First-principles data

According to DFT (PBEsol), beta-tin Ge (space group I41/amd) has a calculated band gap of 0.00 eV. According to LC-ωPBE+SOC, BaSrBiTaO6 (space group Cm) has a calculated smallest direct gap of 8.256 eV. According to SevenNet-l3i5 (machine-learned potential), ScGa2Al2N5 (space group R3m) has an elastic constant C44 of 36.80 GPa, a Poisson's ratio (Hill average) of 0.329, a longitudinal speed of sound in a polycrystal of 7.798 km/s, a transverse speed of sound in a polycrystal of 3.935 km/s and an elastic Debye temperature of 575.2 K. At the PET-OMAD-S (machine-learned potential) level, Na2AgTlBr3Cl3 (space group P1) shows a volume of 26.8 Å³ per atom. According to rVV10, MnFeTe2 (space group P-4m2) (remark: doubtful: the cells may be in different spin or electronic states, so their differences needn't come from the stated change) has a volume of 22.6 Å³ per atom. At the HSE12s level, Ge3Si5 (space group R3m) shows a lowest optical phonon at the zone centre (negative if imaginary) of 66.24 cm⁻¹. According to DFT (r2SCAN), CaAg2Te2 (space group P-3m1) has an elastic Debye temperature of 178.2 K. According to DFT (r2SCAN), Sr2CdPbTe4 (space group P2/m) (remark: doubtful) has a hole mass (harmonic mean over directions) of 0.824 m_e. At the hybrid DFT (HSE06) level, stannite Cu2HgSiTe4 (space group I-42m) shows an energy of formation of -0.24 eV per atom. At the DFT (r2SCAN) level, MgZn3O4 (space group R-3m) shows a volume of 9.6 Å³ per atom. According to hybrid DFT (HSE06), Be3ZnSe4 (space group P-43m) has a calculated smallest direct gap of 3.556 eV. According to DD-r²SCANH, CdI2-type SiS2 (+3.6% shear, axes [11-20] and [0001]) has a calculated band gap of 2.48 eV. According to rVV10, SbN9 (space group R-3) (pressure: 2 GPa) has a volume of 13.3 Å³ per atom. According to PET-MAD-S 1.6 (machine-learned potential), CaPdLiZn (space group R3m) has a volume of 20.4 Å³ per atom. At the DFT (PBEsol) level, Zn5Cu4 (space group I4/mmm) (remark: without LO-TO splitting) shows a top optical phonon of 205 cm⁻¹. According to MEAM (force field), V (space group Pm-3n) has an energy relative to the bcc structure of -9.44 meV/atom.